Calculated properties

## Co3NiCu4 (P3m1)
rMS-RPBEl results
remark: doubtful: it includes the strain energy of another functional's geometry
energy of formation: 0.1 eV/atom

## ordered TiNi₆Al₀.₅Ga₀.₅ (I4/mmm, No. 139)
DFT-PBEsol results
energy of formation: -0.5 eV/atom

## LaPtAs (P6̄m2, No. 187)
DFT-PBEsol results
energy of formation: -1.3 eV/atom

## SnGeSi₅C (I4̄, No. 82)
LAK results
energy of formation: 0.2 eV/atom

## Ti3GaN (P4/mbm)
DFT-PBEsol results
energy of formation: -1.1 eV/atom

## Ba₂P (Fd3̄m, No. 227)
DFT-PBEsol results
energy of formation: -0.8 eV/atom

## Ca₃Pd (Pnma, No. 62)
optPBE-vdW results
remark: doubtful: it includes the strain energy of another functional's geometry
energy of formation: -0.5 eV/atom

## YScN₂ (Pmmm, No. 47)
SevenNet-l3i5 (machine-learned potential) results
energy of formation: -1.8 eV/atom

## CoRe2O8 (P-3m1), sheet, 1 layer
r²SCAN+rVV10 results
energy of formation: -1.5 eV/atom

## Ti₂HfCN₂ (P3̄m1, No. 164)
DFT-PBEsol results
energy of formation: -1.6 eV/atom

## Au3InSb2 (I4/mmm)
vdW-DF results
remark: doubtful: it includes the strain energy of another functional's geometry
energy of formation: 0.1 eV/atom

## Ge3Si (P21/m)
LAK results
remark: doubtful: it includes the strain energy of another functional's geometry
energy of formation: 0.1 eV/atom